Task: estimate the r²SCAN+rVV10 result for Ba2Cd2HNd2 (P-4m2).
Answer: V/N 32.3 A^3/atom

Task: estimate the r2SCAN result for dichromium phosphide (Cr2P) (P21/m) (non-spin-polarized).
Answer: shear modulus 132 GPa and tensile modulus 332 GPa

Q: What does r²SCAN+rVV10 give for As3Ga2Rh7 (R-3m)?
A: The calculated VBM–CBM gap is 0.00 eV.

Q: What does r2SCAN give for KSc11Se16 (R-3m)?
A: The calculated VBM–CBM gap is 0.00 eV.

Q: What does r2SCAN give for CoNi2Pt (P4/mmm)?
A: The V/N is 12.0 A^3/atom.

Q: What does G0W0@r²SCAN give for LaLi3Sb2 (P-3m1) (start: r²SCAN)?
A: The smallest direct energy gap from single-shot GW with r²SCAN orbitals and eigenvalues is 1.22 eV and the Eg,dir − Eg (G0W0 on r2SCAN) is 0.82 eV.

Task: estimate the r2SCAN result for Al2Co3Si (P-3m1).
Answer: net magnetic moment μ 0.24 μB/atom

Q: What does r²SCAN+rVV10 give for Sc2W7 (I4/mmm)?
A: The crystallographic density Dx is 14.62 g cm⁻³, the cohesion energy is 7.39 eV per atom and the DOS at the Fermi level is 0.38 per eV per atom.

Task: estimate the r²SCAN+U result for Mo3O14P4 (P1).
Answer: calculated direct band gap 3.31 eV and bandgap calculated with spin–orbit coupling (SOC) 3.29 eV

Task: estimate the r2SCAN result for PbPtTe (P213).
Answer: net magnetic moment μ 0.00 μB/atom

Q: What does r2SCAN give for Al2Cd2O5 (Ima2)?
A: The crystallographic density Dx is 5.98 g cm⁻³, the decomposition energy (negative if stable) is 64 meV atom⁻¹ and the cohesion energy is 4.95 eV per atom.

Task: estimate the r2SCAN result for the (001) surface of Mn8Ir9Au5Al4 (P4/mmm) (remark: on the second side of (001), next to Au).
Answer: r²SCAN co-adsorption energy of adjacent H2O fragments 0.93 eV